Q: What does PBEsol on r2SCAN geometries give for glide on (111) with slip vector 1/2[1-10] in AlSb (aluminum antimonide) in F-43m (shuffle plane, n-type with a carrier density of 10×10²⁰ cm⁻³) (remark: not checked against measurements)?
A: The unstable stacking fault energy γ_usf with relaxation only normal to the slip plane is 576 mJ/m².

Task: estimate the HSE06 on r2SCAN geometries result for glide on (11-22) with slip vector 1/3[-1-123] in ZnO (zinc oxide) in P63mc (glide plane in the 1.04 Å interlayer gap) (remark: not checked against measurements).
Answer: unstable stacking fault energy γ_usf with relaxation only normal to the slip plane 1666 mJ/m²

Q: What does PBEsol on r2SCAN geometries give for glide on (110) with slip vector 1/2[1-11] in RhAl (rhodium aluminide) in Pm-3m (εzz = +3% (z ∥ plane normal), enthalpy at the corresponding fixed σzz) (remark: not checked against measurements; the energy rises all the way to the end)?
A: The unstable stacking fault energy γ_usf with relaxation only normal to the slip plane is 941 mJ/m².

Q: What does r²SCAN give for glide on (111) with slip vector 1/2[1-10] in CdTe (cadmium telluride) in F-43m (shuffle plane, 3% compression along the slip-plane normal, work done against that constant stress included) (remark: not checked against measurements)?
A: The unstable stacking fault energy γ_usf with relaxation only normal to the slip plane is 471 mJ/m², the position of the unstable stacking fault as a fraction of the slip vector (normal relaxation only) is 0.5 and the theoretical shear strength from the maximum slope of the γ-surface slip path, with relaxation only perpendicular to the slip plane is 3.54 GPa.

Task: estimate the RPBE on r2SCAN geometries result for slip by 1/3[2-1-10] on (0001) in Ru in P63/mmc (remark: not checked against measurements).
Answer: unstable SFE with both in-plane and out-of-plane relaxation 904 mJ/m²

Task: estimate the HSE06 on r2SCAN geometries result for slip by 1/6[11-2] on (111) in BN in F-43m (in the glide set, beside an intrinsic fault, as in twinning) (remark: not checked against measurements).
Answer: γus (normal relaxation only, referenced to perfect crystal) 3789 mJ/m² and γ at the end point of the slip curve, zero at the perfect crystal, atoms relaxed only perpendicular to the slip plane 191 mJ/m²

Task: estimate the HSE06 on r2SCAN geometries result for slip by [010] on (001) in Ga2O3 in C2/m (between atomic planes 0.72 Å apart, axes b < c < a) (remark: not checked against measurements).
Answer: unstable SFE with both in-plane and out-of-plane relaxation 427 mJ/m²

Task: estimate the PBEsol on r2SCAN geometries result for slip by 1/2[1-11] on (110) in WSi2 in I4/mmm (between atomic planes 2.34 Å apart, under 3% tensile strain along the plane's normal, counting the work against that constant stress) (remark: not checked against measurements).
Answer: unstable SFE with both in-plane and out-of-plane relaxation 1770 mJ/m²

Task: estimate the PBEsol on r2SCAN geometries result for glide on (110) with slip vector 1/2[1-10] in CaF2 (calcium fluoride) in Fm-3m (glide plane in the 1.92 Å interlayer gap) (remark: not checked against measurements).
Answer: unstable SFE with both in-plane and out-of-plane relaxation 1283 mJ/m²

Q: What does r²SCAN give for glide on (111) with slip vector 1/2[1-10] in NiSi2 (nickel disilicide) in Fm-3m (slip between atomic layers 1.58 Å apart, 2% in-plane biaxial tension) (remark: not checked against measurements)?
A: The unstable SFE with both in-plane and out-of-plane relaxation is 748 mJ/m² and the fractional slip displacement at the energy maximum, with lateral as well as normal relaxation is 0.29.

Q: What does r²SCAN give for glide on (10-11) with slip vector 1/3[-12-10] in Zn (zinc) in P63/mmc (remark: not checked against measurements)?
A: The unstable SFE with both in-plane and out-of-plane relaxation is 527 mJ/m² and the fractional slip displacement at the energy maximum, with lateral as well as normal relaxation is 0.5.

Task: estimate the LDA on r2SCAN geometries result for glide on (0001) with slip vector 1/3[2-1-10] in SiC (silicon carbide) in P63mc (polytype 4H, slip on the shuffle plane, electron density ne = 2×10²⁰ /cm³) (remark: not checked against measurements).
Answer: unstable stacking fault energy γ_usf with relaxation only normal to the slip plane 3922 mJ/m²